{"compound": "Cu2STe", "space_group": "No. 122", "system": "neutral S on the Cu site (S(Cu)), 32 atoms per supercell", "method": "DFT-r2SCAN", "density of states within about 0.4 eV of the Fermi energy [states/eV per atom]": 0.612}
{"compound": "WC-type HfS", "system": "(11-20) facet, 6.7 Å thick", "method": "DFT-PBEsol", "calculated band gap E_g [eV]": 0.0}